Calculated properties

When monoclinic Ni-Sn-Bi compound Ni$_{3}$Sn$_{2}$Bi$_{2}$ in No. 12 is calculated with DFT-r2SCAN, the shortest center-to-vertex distance in the Sn coordination polyhedron is 2.653 Å and the longest Sn–neighbour distance in the first coordination sphere is 2.854 Å.

When orthorhombic Cu-In-Sn compound Cu$_{2}$In$_{3}$Sn in No. 38 (at a pressure of 1.5 GPa) is calculated with DFT-r2SCAN (remark: doubtful), the shortest center-to-vertex distance in the Sn coordination polyhedron is 2.903 Å.

When monoclinic ordered Mg$_{0.25}$Zn$_{0.75}$Sn$_{0.5}$Si$_{0.5}$N$_{2}$ in No. 5 is calculated with DFT-PBE, the shortest center-to-vertex distance in the Sn coordination polyhedron is 2.073 Å and the longest Sn–neighbour distance in the first coordination sphere is 2.083 Å.

When monoclinic ordered Sn$_{0.5}$Si$_{0.5}$SSe in No. 5 is calculated with DFT-PBEsol, the shortest center-to-vertex distance in the Sn coordination polyhedron is 2.444 Å and the longest Sn–neighbour distance in the first coordination sphere is 2.547 Å.

We ran PBE+D3(BJ) on monoclinic tin platinum sulfide SnPtS$_{4}$ in No. 12 and found that its shortest center-to-vertex distance in the Sn coordination polyhedron is 2.558 Å and its longest Sn–neighbour distance in the first coordination sphere is 2.580 Å.

We ran DFT-r2SCAN on monoclinic SnSi$_{4}$CGe$_{4}$ in No. 8 and found that its shortest center-to-vertex distance in the Sn coordination polyhedron is 2.242 Å and its longest Sn–neighbour distance in the first coordination sphere is 2.242 Å.

We ran DFT-PBE on monoclinic SnGe$_{5}$Se$_{2}$Te$_{4}$ in No. 8 and found that its shortest center-to-vertex distance in the Sn coordination polyhedron is 2.839 Å and its longest Sn–neighbour distance in the first coordination sphere is 3.340 Å.

We ran DFT-r2SCAN on monoclinic silver tin phosphide Ag$_{3}$SnP$_{7}$ in No. 11 and found that its shortest center-to-vertex distance in the Sn coordination polyhedron is 2.619 Å and its longest Sn–neighbour distance in the first coordination sphere is 2.865 Å.

We ran DFT-PBEsol on monoclinic SnSi$_{3}$CGe$_{3}$ in No. 8 and found that its shortest center-to-vertex distance in the Sn coordination polyhedron is 2.292 Å and its longest Sn–neighbour distance in the first coordination sphere is 2.292 Å.

We ran DFT-PBEsol on monoclinic ordered Sn$_{0.125}$Ge$_{0.75}$Si$_{0.125}$ in No. 8 and found that its shortest center-to-vertex distance in the Sn coordination polyhedron is 2.542 Å and its longest Sn–neighbour distance in the first coordination sphere is 2.611 Å.

When SnGe3Se4 in Pm is calculated with rev-vdW-DF2, the shortest center-to-vertex distance in the Sn coordination polyhedron is 2.790 Å and the longest Sn–neighbour distance in the first coordination sphere is 2.806 Å.

When Sr2HfSnO6 in C2/m is calculated with DFT-PBE, the shortest center-to-vertex distance in the Sn coordination polyhedron is 2.085 Å and the longest Sn–neighbour distance in the first coordination sphere is 2.091 Å.

We ran rev-vdW-DF2 on monoclinic PbSnBr$_{2}$I$_{2}$ in No. 6 and found that its shortest center-to-vertex distance in the Sn coordination polyhedron is 2.976 Å and its longest Sn–neighbour distance in the first coordination sphere is 3.217 Å.

We ran DFT-r2SCAN on monoclinic ordered Sn$_{0.5}$Ge$_{1.5}$SiN$_{4}$ in No. 6 and found that its shortest center-to-vertex distance in the Sn coordination polyhedron is 1.949 Å and its longest Sn–neighbour distance in the first coordination sphere is 2.009 Å.

We ran DFT-r2SCAN on monoclinic tin tungsten oxide SnWO$_{5}$ in No. 9 and found that its shortest center-to-vertex distance in the Sn coordination polyhedron is 1.940 Å and its longest Sn–neighbour distance in the first coordination sphere is 2.246 Å.

When monoclinic Ni-Ag-Cu-Sn compound Ni$_{4}$AgCuSn$_{2}$ in No. 6 is calculated with DFT-PBEsol, the shortest center-to-vertex distance in the Sn coordination polyhedron is 2.574 Å and the longest Sn–neighbour distance in the first coordination sphere is 2.782 Å.